Q: What does LDA (VWN) give for ordered Nb<sub>0.25</sub>Ta<sub>0.75</sub> (space group P4/mmm, #123)?
A: The DOS near E<sub>F</sub> (about ±0.2 eV) is 1.381 states/eV per atom and the avg. Fermi velocity v<sub>F</sub> is 5.195 10⁵ m/s.

Q: What does WC give for ordered Zr<sub>0.5</sub>Ti<sub>0.5</sub>Ge (space group Pmn2<sub>1</sub>, #31)?
A: The DOS near E<sub>F</sub> (about ±0.2 eV) is 0.299 states/eV per atom.

Task: estimate the PW91 result for SrAu<sub>5</sub> (space group P6/mmm, #191) ([0001] axis strained by +1.5%, remaining dimensions unchanged).
Answer: DOS near E<sub>F</sub> (about ±0.2 eV) 0.332 states/eV per atom

Q: What does PBEsol+SOC give for rock salt InN (space group Fm-3m, #225) (remark: doubtful)?
A: The DOS near E<sub>F</sub> (about ±0.2 eV) is 0.018 states/eV per atom.

Q: What does GFN1-xTB (tight binding) give for TiS (space group P-6m2)?
A: The DOS near E<sub>F</sub> (about ±0.2 eV) is 2.018 states/eV per atom and the avg. Fermi velocity v<sub>F</sub> is 0.616 10⁵ m/s.

Task: estimate the rev-vdW-DF2 result for Ru.
Answer: DOS near E<sub>F</sub> (about ±0.2 eV) 0.795 states/eV per atom and avg. Fermi velocity v<sub>F</sub> 6.838 10⁵ m/s

Q: What does MS2 give for CoPt<sub>2</sub>NiSi<sub>4</sub> (space group Pm, #6)?
A: The DOS near E<sub>F</sub> (about ±0.2 eV) is 0.293 states/eV per atom.

Q: What does PBEsol give for Cr2ZrCN2 (space group I4mm) (-3.6% biaxial strain in the (001) plane, other dimensions held)?
A: The DOS near E<sub>F</sub> (about ±0.2 eV) is 0.512 states/eV per atom, the spin polarisation near the Fermi level is 16.66 %, the maximum spin magnetic moment on a single atom is 1.898 μ_B, the ΔE vs. the undeformed cell is 61.51 meV atom⁻¹ and the ⟨σ<sub>∥</sub>⟩ (tension positive) is -30.23 GPa.

Q: What does PBE give for ZnPb<sub>2</sub> (space group I4/mcm, #140)?
A: The DOS near E<sub>F</sub> (about ±0.2 eV) is 0.427 states/eV per atom.

Q: What does revTPSS give for double perovskite La<sub>2</sub>CrFeO<sub>6</sub> (space group R-3, #148) ([0001] axis strained by -3%, remaining dimensions unchanged) (remark: not the ground state)?
A: The DOS near E<sub>F</sub> (about ±0.2 eV) is 0.655 states/eV per atom, the spin polarisation near the Fermi level is -13.96 % and the maximum spin magnetic moment on a single atom is 2.717 μ_B.

Q: What does LDA give for PbCdTe2 (space group R-3m) (+1.5% biaxial strain in the (0001) plane, other dimensions held) (remark: doubtful)?
A: The DOS near E<sub>F</sub> (about ±0.2 eV) is 0.133 states/eV per atom.

Q: What does LDA (VWN) give for SnSeTe (space group P6<sub>3</sub>mc, #186)?
A: The DOS near E<sub>F</sub> (about ±0.2 eV) is 0.593 states/eV per atom.

Task: estimate the vdW-DF-cx result for TaMnRuAl (space group F-43m, #216) (-0.5% equibiaxial strain in (001)).
Answer: DOS near E<sub>F</sub> (about ±0.2 eV) 0.852 states/eV per atom, avg. Fermi velocity v<sub>F</sub> 2.268 10⁵ m/s, spin polarisation near the Fermi level -74.80 %, maximum spin magnetic moment on a single atom 0.866 μ_B, ΔE vs. the undeformed cell 0.838 meV atom⁻¹ and ⟨σ<sub>∥</sub>⟩ (tension positive) -1.880 GPa

Q: What does LDA give for Ti3MoN2 (space group Imm2) (-3% biaxial strain in the (100) plane) (remark: doubtful: the average over energy may be far from the value at the Fermi level itself, and can even change the other way)?
A: The DOS near E<sub>F</sub> (about ±0.2 eV) is 0.673 states/eV per atom.

Q: What does r²SCAN give for ZrTiNbN<sub>3</sub> (space group Imm2, #44) ([100] axis strained by -2.25%, remaining dimensions unchanged)?
A: The DOS near E<sub>F</sub> (about ±0.2 eV) is 0.389 states/eV per atom.

Q: What does LDA give for MnP-type FeAs (+2.4% equibiaxial strain in (010), other strain components zero) (remark: doubtful)?
A: The DOS near E<sub>F</sub> (about ±0.2 eV) is 0.408 states/eV per atom.

Q: What does PBEsol give for zinc blende HfN?
A: The DOS near E<sub>F</sub> (about ±0.2 eV) is 0.317 states/eV per atom and the relative energy vs. the P63/mmc polymorph is 330.7 meV atom⁻¹.

Q: What does PBEsol give for TiMnSi2 (space group P21) (-0.5% uniaxial strain along [001])?
A: The DOS near E<sub>F</sub> (about ±0.2 eV) is 0.640 states/eV per atom, the spin polarisation near the Fermi level is 4.57 %, the maximum spin magnetic moment on a single atom is 0.579 μ_B, the ΔE vs. the undeformed cell is 0.213 meV atom⁻¹ and the uniaxial stress (tension positive) is -1.005 GPa.

Q: What does LDA give for V<sub>2</sub>S<sub>2</sub>SeTe (space group P3m1, #156)?
A: The DOS near E<sub>F</sub> (about ±0.2 eV) is 0.969 states/eV per atom and the maximum spin magnetic moment on a single atom is 0.000 μ_B.

Task: estimate the LDA result for ordered Hf<sub>0.25</sub>Zr<sub>0.75</sub>C (space group C2/m, #12).
Answer: DOS near E<sub>F</sub> (about ±0.2 eV) 0.149 states/eV per atom

Task: estimate the PBEsol result for Y<sub>3</sub>TiO<sub>6</sub> (space group P-62m, #189).
Answer: DOS near E<sub>F</sub> (about ±0.2 eV) 0.477 states/eV per atom, spin polarisation near the Fermi level 69.58 % and maximum spin magnetic moment on a single atom 0.513 μ_B

Task: estimate the r2SCAN+rVV10 result for D022 VAl3 (space group I4/mmm) (+3.6% biaxial strain in the (001) plane).
Answer: DOS near E<sub>F</sub> (about ±0.2 eV) 0.233 states/eV per atom, avg. Fermi velocity v<sub>F</sub> 1.933 10⁵ m/s, ΔE vs. the undeformed cell 34.53 meV atom⁻¹ and ⟨σ<sub>∥</sub>⟩ (tension positive) 9.965 GPa

Q: What does PBEsol give for MoGeC2 (space group P3m1) (+3% uniaxial strain along [0001])?
A: The DOS near E<sub>F</sub> (about ±0.2 eV) is 0.432 states/eV per atom, the ΔE vs. the undeformed cell is 11.41 meV atom⁻¹ and the uniaxial stress (tension positive) is 9.964 GPa.

Q: What does PBE+D3(BJ) give for ZnGeN<sub>2</sub> (space group P-6m2, #187) (cell parameters taken from ZnSiN<sub>2</sub>)?
A: The DOS near E<sub>F</sub> (about ±0.2 eV) is 0.284 states/eV per atom and the avg. Fermi velocity v<sub>F</sub> is 4.137 10⁵ m/s.

Task: estimate the PBEsol result for VPtNi (space group Imm2, #44) (under uniaxial strain of +1% in the [100] direction).
Answer: DOS near E<sub>F</sub> (about ±0.2 eV) 0.810 states/eV per atom, avg. Fermi velocity v<sub>F</sub> 3.480 10⁵ m/s, ΔE vs. the undeformed cell 1.254 meV atom⁻¹ and uniaxial stress (tension positive) 2.840 GPa

Q: What does r2SCAN+rVV10 give for 1T-TiTe<sub>2</sub> (space group P-3m1, #164) (+3% equibiaxial strain in (0001))?
A: The DOS near E<sub>F</sub> (about ±0.2 eV) is 0.391 states/eV per atom, the avg. Fermi velocity v<sub>F</sub> is 3.577 10⁵ m/s, the ΔE vs. the undeformed cell is 12.89 meV atom⁻¹ and the ⟨σ<sub>∥</sub>⟩ (tension positive) is 2.551 GPa.

Q: What does PBEsol give for PdNi<sub>3</sub>Ge<sub>4</sub> (space group Pm, #6) (-2.4% equibiaxial strain in (010))?
A: The DOS near E<sub>F</sub> (about ±0.2 eV) is 0.288 states/eV per atom, the ΔE vs. the undeformed cell is 7.731 meV atom⁻¹ and the ⟨σ<sub>∥</sub>⟩ (tension positive) is -3.497 GPa.

Task: estimate the BLYP result for Na<sub>2</sub>PbSn (space group P6<sub>3</sub>/mmc, #194) (remark: doubtful).
Answer: DOS near E<sub>F</sub> (about ±0.2 eV) 0.379 states/eV per atom

Task: estimate the PBEsol result for Pd<sub>2</sub>PtNiSi<sub>4</sub> (space group Pm, #6).
Answer: DOS near E<sub>F</sub> (about ±0.2 eV) 0.269 states/eV per atom

Task: estimate the PBEsol result for Fe<sub>4</sub>Ni (space group R-3m, #166) (at 6 GPa).
Answer: DOS near E<sub>F</sub> (about ±0.2 eV) 1.643 states/eV per atom, spin polarisation near the Fermi level -6.10 % and maximum spin magnetic moment on a single atom 1.847 μ_B

Task: estimate the PBE result for HgTiNSb (space group P3m1, #156) (at 8 GPa) (remark: doubtful).
Answer: DOS near E<sub>F</sub> (about ±0.2 eV) 0.131 states/eV per atom

Experiment gives Fe0.5Ni0.5 (alloy, Fm-3m) an ordered moment of 2.6 μB (for Fe, neutron diffraction and magnetometry).
Q: What does PBE give for NiFe (space group Pm-3m, #221)?
A: The DOS near E<sub>F</sub> (about ±0.2 eV) is 1.600 states/eV per atom, the spin polarisation near the Fermi level is -80.97 % and the maximum spin magnetic moment on a single atom is 2.835 μ_B.